Simulation summary

We ran DD-PBE0 on HSE06 geometries on an As dopant on a Ga site in beta-Ga2O3 (space group C2/m) (charge +1, spin 1/2, on the Ga site with 4 O at a mean 1.84 Å, about Cs symmetry, nucleus: O with 1 As at 1.80 Å and 2 Ga at 1.96 Å, 1.8 Å from the atom with the most spin) (remark: this charge is never the stable one; the sign means little, as η is near 1) and found that its ¹⁷O quadrupole coupling constant is 6.16 MHz.